DFT results

tetragonal Bi17CaIrMg18Na17 [P4mm]; r²SCAN+rVV10; crystallographic density Dx: 5.08 g cm⁻³; energy above the convex hull of competing phases: 43 meV atom⁻¹; atomisation energy per atom: 2.43 eV per atom; electronic DOS g(EF): 0.05 per eV per atom
trigonal ClCu3S [P3m1], no spin; r²SCAN+rVV10; crystallographic density Dx: 3.59 g cm⁻³; atomisation energy per atom: 3.50 eV per atom
cubic AuEr4Na3O32Pd24 [Im-3]; r2SCAN meta-GGA; crystallographic density Dx: 8.72 g cm⁻³; energy above the convex hull of competing phases: 33 meV atom⁻¹
Bi3V2Br4 [P-1]; r²SCAN+rVV10; crystallographic density Dx: 6.07 g cm⁻³; energy above the convex hull of competing phases: 55 meV atom⁻¹; atomisation energy per atom: 3.40 eV per atom
orthorhombic NbNi6Zr [Cmmm]; GGA-PBEsol; crystallographic density Dx: 9.06 g cm⁻³; energy above the convex hull of competing phases: 41 meV atom⁻¹; electronic DOS g(EF): 0.44 per eV per atom
orthorhombic Al4RaRh [Cmcm]; r2SCAN meta-GGA; crystallographic density Dx: 5.39 g cm⁻³; energy above the convex hull of competing phases: 257 meV atom⁻¹; atomisation energy per atom: 3.84 eV per atom; electronic DOS g(EF): 0.50 per eV per atom
monoclinic V5S8 (pentavanadium octasulfide) [C2/m]; r2SCAN meta-GGA; crystallographic density Dx: 3.76 g cm⁻³; energy above the convex hull of competing phases: -21 meV atom⁻¹; atomisation energy per atom: 4.81 eV per atom; vs observed: density = 3.9 g/cm³ (single crystal, F2/m setting, measured density)
SrNi4Sb2 [I4/mcm]; r2SCAN meta-GGA; crystallographic density Dx: 7.98 g cm⁻³; energy above the convex hull of competing phases: 51 meV atom⁻¹; atomisation energy per atom: 4.00 eV per atom; electronic DOS g(EF): 0.60 per eV per atom
monoclinic Ga4In2S5Se [Cc]; r²SCAN+rVV10; crystallographic density Dx: 4.37 g cm⁻³; energy above the convex hull of competing phases: 20 meV atom⁻¹; atomisation energy per atom: 3.68 eV per atom
Ni5Zn3Ga2 [C2/m]; r2SCAN meta-GGA; crystallographic density Dx: 8.92 g cm⁻³; energy above the convex hull of competing phases: 2 meV atom⁻¹; atomisation energy per atom: 3.65 eV per atom; electronic DOS g(EF): 0.52 per eV per atom
CdGa4O7 [C2/c]; r2SCAN meta-GGA; crystallographic density Dx: 5.26 g cm⁻³; energy above the convex hull of competing phases: 15 meV atom⁻¹; atomisation energy per atom: 4.63 eV per atom
trigonal CuNiPt4 [P3m1]; r2SCAN meta-GGA; crystallographic density Dx: 17.66 g cm⁻³; energy above the convex hull of competing phases: 34 meV atom⁻¹; atomisation energy per atom: 5.32 eV per atom; electronic DOS g(EF): 0.75 per eV per atom
tetragonal Ge5KPt2 [I4/mcm]; r2SCAN meta-GGA; crystallographic density Dx: 6.72 g cm⁻³; atomisation energy per atom: 4.00 eV per atom; electronic DOS g(EF): 0.311 per eV per atom
hexagonal AsCdCs [P63/mmc]; r²SCAN+rVV10; crystallographic density Dx: 5.17 g cm⁻³; energy above the convex hull of competing phases: 42 meV atom⁻¹; atomisation energy per atom: 2.25 eV per atom
tetragonal Ga3Zr [I4/mmm]; r2SCAN meta-GGA; crystallographic density Dx: 7.25 g cm⁻³; atomisation energy per atom: 4.06 eV per atom; electronic DOS g(EF): 0.257 per eV per atom
ZrW2O8 [P-1]; r²SCAN+rVV10; crystallographic density Dx: 6.99 g cm⁻³; energy above the convex hull of competing phases: 96 meV atom⁻¹; atomisation energy per atom: 6.78 eV per atom; vs observed: ZrW2O8 (cubic, P213): density = 5210 kg/m³